Computed values

Within r²SCAN on PBEsol geometries, In_Ag at the 1/2⟨110⟩ edge dislocation in Ag (silver) (Fm-3m, No. 225) (b = 1/2⟨110⟩, ξ ∥ ⟨112⟩, (111) glide plane, defect repeated periodically every 9.9 Å along the line) (remark: this method missed its lab check) is found to have a binding energy to the dislocation (positive if they attract) of 0.12 eV.
Within DFT-r2SCAN, Ge on Al's site at the threading screw (c-type) dislocation in AlN (P63mc) (Burgers vector [0001], line along [0001], lowest core structure found, one defect per 10.0 Å of line) (remark: this method missed its lab check in Si) is found to have a binding energy to the dislocation (positive if they attract, Fermi level 1.18 eV above the valence band) of 0.39 eV and a binding energy to the dislocation (positive if they attract, Fermi level 3.33 eV above the valence band) of 2.51 eV.